[DFT-PBE] cubic Ti6NiZn (Pm-3, No. 200): volume per atom = 15.6 A^3/atom
[DFT-PBE] wurtzite CuCl (P63mc), +0.5% biaxial strain in the (0001) plane: energy difference ΔE with respect to the unstrained lattice = 0.084 meV atom⁻¹, half-trace of the in-plane stress tensor (compression negative) = 0.314 GPa
[PET-OMAD-S (machine-learned potential)] trigonal Cd3Zn3SSe5 (P3m1, No. 156) (remark: without LO-TO splitting): maximum zone-center phonon frequency (no LO-TO splitting) = 310 cm^-1
[EAM (force field)] hexagonal PdFe5 (P-6m2, No. 187): K0 = 117 GPa